Simulation summary

HSE06 on r²SCAN+rVV10 geometries predicts that Zn-Ta codoped zincblende AlN with 8.33% and 4.17% of the cations replaced, respectively (unstressed, disorder represented by a single Al₄₂Zn₄Ta₂N₄₈ quasirandom cell) (remark: this method missed its lab check) has a calculated band gap (counting any defect levels) of 2.46 eV.

HSE06 on r²SCAN+rVV10 geometries gives an (100)-oriented 180° domain boundary in polar orthorhombic HfO₂, space group Pca2_1 (tetragonal mode not reversed, polar layers shifted ½ cell, strain ⊥ P: 0% along a, +1.5% along b) (remark: not checked against measurements) a calculated band gap (of a single domain, on the supercell's k-mesh) of 6.08 eV, a calculated band gap (with the walls, on the supercell's k-mesh) of 6.00 eV, a valence band edge relative to a single domain's of 0.00 eV and a conduction band edge relative to a single domain's of -0.09 eV.

r²SCAN+rVV10 gives potassium tantalate in #221 (remark: this method missed its lab check) a calculated band gap of 2.62 eV. Experiment gives it a band gap of 3.5 eV (n-type).

DFT (PBEsol) gives Ce-alloyed polar Pca2₁ HfO₂ with Ce on 9.38% of cation sites (unstressed, disorder represented by a single Hf₂₉Ce₃O₆₄ quasirandom cell) (remark: not checked against measurements) a calculated band gap (counting any defect levels) of 2.06 eV.

HSE06 on r²SCAN+rVV10 geometries predicts that Si-substituted ZrO₂ with the tetragonal P42/nmc structure and an Si cation fraction of 6.25% (epitaxially strained to the (001) plane of the polar phase at +2% biaxial strain, in its own lowest-energy orientation, single Zr₃₀Si₂O₆₄ SQS) (remark: not checked against measurements; the tetragonal cell is distorted, and is tetragonal only on average) has a calculated band gap (counting any defect levels) of 5.62 eV.

HSE06 on r²SCAN+rVV10 geometries gives an antiparallel SnSe₂/ZrSe₂ heterobilayer with AbC BaC stacking (SnSe₂ on top) (sites labeled bottom to top, uppercase for anions and lowercase for cations, strained to the same lattice parameter) (remark: not checked against measurements) a calculated band gap of 1.12 eV.

HSE06 on r²SCAN+rVV10 geometries gives Al,Ge-codoped polar orthorhombic (Pca2_1) HfO₂ with Al on 12.5% and Ge on 6.25% of the cation sites and compensating vacancies on 3.12% of the O sites (unstressed, disorder represented by a single Hf₂₆Al₄Ge₂O₆₂ quasirandom cell) (remark: not checked against measurements; the polar phase is strongly distorted) a calculated band gap (counting any defect levels) of 5.38 eV.

r²SCAN+rVV10 gives yttrium and niobium co-doped tetragonal-phase HfO₂ (P42/nmc), at 6.25% and 6.25% of cation sites, respectively (unstressed, disorder represented by a single Hf₂₈Y₂Nb₂O₆₄ quasirandom cell) (remark: not checked against measurements; the tetragonal cell is distorted, and is tetragonal only on average) a calculated band gap (counting any defect levels) of 3.76 eV.

DFT (r2SCAN) predicts that wurtzite AlN alloyed with In at 8.33% of cation sites, with In filling contiguous (0001) planes in turn (σ = 0, Al₄₄In₄N₄₈ supercell) (remark: the same calculation in HSE06 missed its lab check) has a calculated band gap (counting any defect levels) of 3.73 eV.

r²SCAN+rVV10 gives Y,Gd-codoped polar orthorhombic (Pca2_1) Hf₀.₅Zr₀.₅O₂ with Y on 6.25% and Gd on 6.25% of the cation sites and compensating vacancies on 3.12% of the O sites (unstressed, disorder represented by a single Hf₁₄Zr₁₄Y₂Gd₂O₆₂ quasirandom cell) (remark: not checked against measurements; 4f levels left out) a calculated band gap (counting any defect levels) of 4.12 eV.

HSE06 on r²SCAN+rVV10 geometries predicts that polar orthorhombic (Pca21) Hf0.5Zr0.5O2 with Ga on 6.25% of the cation sites and compensating vacancies on 1.56% of the O sites ((001) film at +2% biaxial strain, one quasi-random Hf15Zr15Ga2O63 cell) (remark: not checked against measurements) has a calculated band gap (counting any defect levels) of 5.01 eV.

DFT (PBEsol) gives antipolar Pbca-Hf₀.₅Zr₀.₅O₂ with 3.12% of the host cations replaced by calcium and 1.56% of the oxygen sites left vacant to compensate (epitaxially strained to the (001) plane of the polar phase at +1% biaxial strain, in its own lowest-energy orientation, single Zr₁₆Hf₁₅CaO₆₃ SQS) (remark: not checked against measurements) a calculated band gap (counting any defect levels) of 3.85 eV.

HSE06 on r²SCAN+rVV10 geometries predicts that cubic zinc-blende AlN with 66.7% of the cations substituted by Ga (unstressed, disorder represented by a single Ga₃₂Al₁₆N₄₈ quasirandom cell) (remark: this method missed its lab check) has a calculated band gap (counting any defect levels) of 3.81 eV.

HSE06 on r²SCAN+rVV10 geometries predicts that anatase TiO2 with 1 Mg for Ti and 2 F for O in 16 formula units (lowest arrangement found, stress-free, space group C2) (remark: not checked against measurements) has a calculated band gap of 3.68 eV.

HSE06 on r²SCAN+rVV10 geometries gives a (001) rs-MgO/rs-BeO SL (alternating 5 and 1 cation planes, zero stress, space group P21) (remark: not checked against measurements; functionals give different space groups) a calculated band gap of 6.41 eV.

r²SCAN+rVV10 gives monoclinic (P21/c) Hf0.5Zr0.5O2 with Y on 6.25% of the cation sites and compensating vacancies on 1.56% of the O sites (clamped to the polar phase's (001) plane at -2% biaxial strain, in its own lowest orientation, one quasi-random Hf15Zr15Y2O63 cell) (remark: not checked against measurements) a calculated band gap (counting any defect levels) of 4.14 eV.

DD-PBE0 on r²SCAN+rVV10 geometries predicts that a rutile-type TiO₂–SnO₂ superlattice with (100) interfaces (2 and 1 cation planes in turn, stress-free, space group Pnn2) (remark: not checked against measurements; the rutile cell can't hold a distortion that may lower it) has a calculated band gap of 3.46 eV.

hybrid DFT (HSE06) predicts that polar orthorhombic (Pca21) ZrO2 with Y on 12.5% of the cation sites and Ta on 12.5% of the cation sites (stress-free, one quasi-random Zr24Y4Ta4O64 cell) (remark: not checked against measurements) has a calculated band gap (counting any defect levels) of 5.25 eV.

HSE06 on r²SCAN+rVV10 geometries predicts that antipolar Pbca-ZrO₂ with 18.8% of the host cations replaced by neodymium and 4.69% of the oxygen sites left vacant to compensate (unstressed, disorder represented by a single Zr₂₆Nd₆O₆₁ quasirandom cell) (remark: not checked against measurements; 4f levels left out) has a calculated band gap (counting any defect levels) of 5.16 eV.

HSE06 on r²SCAN+rVV10 geometries gives ZrO₂, antipolar o-phase (Pbca), Si on 3.12% of cation sites, 1.56% of O sites vacant and uncompensated (unstressed, disorder represented by a single Zr₃₁SiO₆₃ quasirandom cell) (remark: not checked against measurements) a calculated band gap (counting any defect levels) of 2.83 eV.

HSE06 on r²SCAN+rVV10 geometries gives layered hexagonal AlN doped with 33.3 cat% Sc, held flat (film constrained in plane to the (0001) net of the wurtzite phase, equibiaxial strain -1%, alloy modeled by one Al₃₂Sc₁₆N₄₈ SQS) (remark: this method missed its lab check) a calculated band gap (counting any defect levels) of 2.50 eV.

hybrid DFT (HSE06) gives polar orthorhombic (Pca2_1) Hf₀.₅Zr₀.₅O₂, Ge on 3.12% of cation sites, uncompensated O vacancies on 1.56% of O sites (unstressed, disorder represented by a single Zr₁₆Hf₁₅GeO₆₃ quasirandom cell) (remark: not checked against measurements) a calculated band gap (counting any defect levels) of 3.89 eV.

DD-PBE0 on r²SCAN+rVV10 geometries predicts that the anatase polymorph of TiO₂ with 1 Mg and 1 W incorporated substitutionally at Ti sites for every 8 formula units (most stable of the configurations tested, unstressed P-42m structure) (remark: not checked against measurements) has a calculated band gap of 3.66 eV.

DFT (LDA) predicts that tetragonal (P42/nmc) ZrO2 with Y on 6.25% of the cation sites and compensating vacancies on 1.56% of the O sites (clamped to the polar phase's (111) plane at -1% biaxial strain, in its own lowest orientation, one quasi-random Zr30Y2O63 cell) (remark: not checked against measurements) has a calculated band gap (counting any defect levels) of 3.91 eV.